Calculated properties

ωB97M-V//ωB97X-D3(BJ) run on gaseous SnO(OH)2, name: dihydroxooxotin (remark: not checked against measurements) finished: vertical ionization potential = 10.04 eV, adiabatic IP = 9.59 eV, vertical electron affinity EA_v = 0.92 eV, AEA = 2.20 eV
ωB97M-V//ωB97X-D3(BJ) run on gaseous Sc(SiMe3)Cl2, name: dichloro(trimethylsilyl)scandium (remark: not checked against measurements) finished: vertical ionization potential = 8.25 eV, adiabatic ionization potential with rearrangement of the cation = 7.28 eV, vertical electron affinity EA_v = 1.38 eV, AEA = 1.75 eV, E(neutral) − E(anion) at the anion's equilibrium geometry = 2.01 eV
B2GP-PLYP-D3(BJ)//ωB97X-D3(BJ) run on gaseous MeNHNH2, name: methylhydrazine finished: vertical ionization potential = 9.38 eV, adiabatic IP = 7.45 eV
B2GP-PLYP-D3(BJ)//ωB97X-D3(BJ) run on gaseous MoCl4(NCMe), name: (acetonitrile)tetrachloromolybdenum (remark: not checked against measurements) finished: vertical ionization potential = 7.94 eV, adiabatic IP = 7.87 eV, vertical electron affinity EA_v = 1.54 eV, AEA = 2.33 eV, E(neutral) − E(anion) at the anion's equilibrium geometry = 3.01 eV
PBE0-D3(BJ)//ωB97X-D3(BJ) run on gaseous Al(CF3)Cl2, name: dichloro(trifluoromethyl)aluminium finished: vertical ionization potential = 11.47 eV, adiabatic IP = 10.34 eV
r²SCAN-D4//ωB97X-D3(BJ) run on gaseous ZrCpH3, name: (cyclopentadienyl)trihydridozirconium (remark: not checked against measurements) finished: vertical ionization potential = 9.25 eV, adiabatic ionization potential with rearrangement of the cation = 7.10 eV, vertical electron affinity EA_v = 0.33 eV, AEA = 0.70 eV, E(neutral) − E(anion) at the anion's equilibrium geometry = 0.97 eV
r²SCAN-D4//ωB97X-D3(BJ) run on gaseous AsH2(OMe), name: methoxyarsine (remark: not checked against measurements) finished: vertical ionization potential = 9.99 eV, adiabatic IP = 9.01 eV
r²SCAN-D4//ωB97X-D3(BJ) run on gaseous WO2Br, name: bromodioxotungsten (remark: not checked against measurements) finished: vertical ionization potential = 9.85 eV, adiabatic IP = 9.27 eV, vertical electron affinity EA_v = 2.19 eV, AEA = 2.35 eV, E(neutral) − E(anion) at the anion's equilibrium geometry = 2.45 eV
B2GP-PLYP-D3(BJ)//ωB97X-D3(BJ) run on gaseous OsO2Cl2, name: dichlorodioxoosmium (remark: not checked against measurements) finished: vertical ionization potential = 9.71 eV, adiabatic IP = 9.49 eV, vertical electron affinity EA_v = 2.03 eV, AEA = 2.59 eV, E(neutral) − E(anion) at the anion's equilibrium geometry = 2.65 eV
r²SCAN-D4//ωB97X-D3(BJ) run on gaseous NBr, name: nitrogen monobromide (remark: not checked against measurements) finished: vertical ionization potential = 10.74 eV, adiabatic IP = 10.62 eV, vertical electron affinity EA_v = 0.60 eV, adiabatic electron affinity (AEA) with the anion as a loose complex of fragments = 1.15 eV, anion vertical detachment energy (anion consists of loosely bound fragments) = 3.33 eV
B2GP-PLYP-D3(BJ)//ωB97X-D3(BJ) run on gaseous InH2Me, name: dihydrido(methyl)indium (remark: not checked against measurements) finished: vertical ionization potential = 9.75 eV, adiabatic IP = 8.64 eV, vertical electron affinity EA_v = 0.05 eV, AEA = 0.35 eV, E(neutral) − E(anion) at the anion's equilibrium geometry = 1.01 eV
PBE0-D3(BJ)//ωB97X-D3(BJ) run on gaseous SiPh(OMe)2, name: dimethoxo(phenyl)silicon (remark: not checked against measurements) finished: vertical ionization potential = 7.12 eV, adiabatic IP = 5.74 eV, vertical electron affinity EA_v = 0.64 eV, AEA = 1.34 eV, E(neutral) − E(anion) at the anion's equilibrium geometry = 2.08 eV
CCSD(T)//ωB97X-D3(BJ) run on gaseous GaH2(OiPr), name: dihydrido(isopropoxo)gallium (remark: not checked against measurements) finished: vertical ionization potential = 10.03 eV, adiabatic IP = 9.29 eV, AEA = 0.25 eV, E(neutral) − E(anion) at the anion's equilibrium geometry = 1.12 eV
ωB97M-V//ωB97X-D3(BJ) run on gaseous Pt(MeCp), name: (methylcyclopentadienyl)platinum (remark: not checked against measurements) finished: vertical ionization potential = 7.03 eV, vertical electron affinity EA_v = 1.19 eV, adiabatic electron affinity (rearranged anion) = 1.44 eV
B2GP-PLYP-D3(BJ)//ωB97X-D3(BJ) run on gaseous SiCl3(NiPr2), name: trichloro(diisopropylamino)silane (remark: not checked against measurements) finished: vertical ionization potential = 8.69 eV, adiabatic IP = 8.20 eV, AEA = 0.08 eV, E(neutral) − E(anion) at the anion's equilibrium geometry = 2.27 eV
B2GP-PLYP-D3(BJ)//ωB97X-D3(BJ) run on gaseous ZrCpF3, name: (cyclopentadienyl)trifluorozirconium (remark: not checked against measurements) finished: vertical ionization potential = 9.87 eV, adiabatic IP = 9.31 eV, AEA = 0.13 eV, E(neutral) − E(anion) at the anion's equilibrium geometry = 1.03 eV
r²SCAN-D4//ωB97X-D3(BJ) run on gaseous Mg(NHMe)2, name: bis(methylamido)magnesium (remark: not checked against measurements) finished: vertical ionization potential = 7.14 eV, adiabatic IP = 7.10 eV, AEA = 0.45 eV, E(neutral) − E(anion) at the anion's equilibrium geometry = 0.95 eV
PBE0-D3(BJ)//ωB97X-D3(BJ) run on gaseous Hf(NH2)2(NMe2), name: diamido(dimethylamido)hafnium (remark: not checked against measurements) finished: vertical ionization potential = 5.76 eV, adiabatic IP = 5.59 eV, vertical electron affinity EA_v = 0.05 eV, AEA = 0.15 eV, E(neutral) − E(anion) at the anion's equilibrium geometry = 0.37 eV
CCSD(T)//ωB97X-D3(BJ) run on gaseous LuF3, name: lutetium trifluoride (remark: not checked against measurements) finished: vertical ionization potential = 14.06 eV, adiabatic IP = 12.79 eV, vertical electron affinity EA_v = 0.88 eV, AEA = 1.23 eV, E(neutral) − E(anion) at the anion's equilibrium geometry = 1.40 eV
B2GP-PLYP-D3(BJ)//ωB97X-D3(BJ) run on gaseous NbEtF4, name: ethyltetrafluoroniobium (remark: not checked against measurements) finished: vertical ionization potential = 10.71 eV, adiabatic IP = 9.32 eV, vertical electron affinity EA_v = 0.87 eV, AEA = 1.60 eV, E(neutral) − E(anion) at the anion's equilibrium geometry = 2.08 eV
B2GP-PLYP-D3(BJ)//ωB97X-D3(BJ) run on gaseous PbH3, name: lead trihydride (remark: not checked against measurements) finished: vertical ionization potential = 8.32 eV, adiabatic IP = 7.42 eV, vertical electron affinity EA_v = 1.56 eV, AEA = 2.17 eV, E(neutral) − E(anion) at the anion's equilibrium geometry = 2.64 eV
PBE0-D3(BJ)//ωB97X-D3(BJ) run on gaseous WH6, name: tungsten hexahydride (remark: not checked against measurements) finished: vertical ionization potential = 10.75 eV, adiabatic ionization potential with rearrangement of the cation = 8.62 eV, vertical electron affinity EA_v = 0.91 eV, AEA = 1.42 eV, E(neutral) − E(anion) at the anion's equilibrium geometry = 2.55 eV
CCSD(T)//ωB97X-D3(BJ) run on gaseous OH, name: hydroxyl radical (remark: not checked against measurements) finished: vertical ionization potential = 13.02 eV, adiabatic IP = 12.92 eV, vertical electron affinity EA_v = 1.78 eV, E(neutral) − E(anion) at the anion's equilibrium geometry = 1.78 eV
r²SCAN-D4//ωB97X-D3(BJ) run on gaseous c-C4H2F4, name: 3,3,4,4-tetrafluorocyclobutene (remark: this method's mean absolute error is over its lab check's limit) finished: vertical ionization potential = 11.35 eV, AEA = 0.22 eV
ωB97M-V//ωB97X-D3(BJ) run on gaseous SbS2, name: antimony disulfide (remark: not checked against measurements; spin-contaminated) finished: vertical ionization potential = 9.10 eV
ωB97M-V//ωB97X-D3(BJ) run on gaseous ZrOBr2, name: dibromooxozirconium (remark: not checked against measurements) finished: vertical ionization potential = 10.92 eV, adiabatic IP = 10.09 eV, vertical electron affinity EA_v = 1.95 eV, AEA = 2.12 eV, E(neutral) − E(anion) at the anion's equilibrium geometry = 2.24 eV
PBE0-D3(BJ)//ωB97X-D3(BJ) run on gaseous CH3Br, name: bromomethane finished: vertical ionization potential = 10.38 eV, adiabatic IP = 10.27 eV
r²SCAN-D4//ωB97X-D3(BJ) run on gaseous SiH3(NH2), name: aminosilane (remark: not checked against measurements) finished: vertical ionization potential = 9.67 eV, adiabatic IP = 9.26 eV
r²SCAN-D4//ωB97X-D3(BJ) run on gaseous SrBr, name: strontium monobromide (remark: not checked against measurements) finished: vertical ionization potential = 5.54 eV, adiabatic IP = 5.51 eV, vertical electron affinity EA_v = 0.98 eV, AEA = 1.04 eV, E(neutral) − E(anion) at the anion's equilibrium geometry = 1.04 eV
r²SCAN-D4//ωB97X-D3(BJ) run on gaseous Mo(cod), name: (1,5-cyclooctadiene)molybdenum (remark: not checked against measurements) finished: vertical ionization potential = 6.36 eV, vertical electron affinity EA_v = 0.48 eV
B2GP-PLYP-D3(BJ)//ωB97X-D3(BJ) run on gaseous Cu(thd), name: (2,2,6,6-tetramethyl-3,5-heptanedionato)copper (remark: not checked against measurements; the double hybrid and the other functionals disagree) finished: vertical ionization potential = 8.64 eV, adiabatic IP = 8.18 eV
r²SCAN-D4//ωB97X-D3(BJ) run on gaseous GaBr, name: gallium monobromide (remark: this method's mean absolute error is over its lab check's limit) finished: vertical ionization potential = 9.60 eV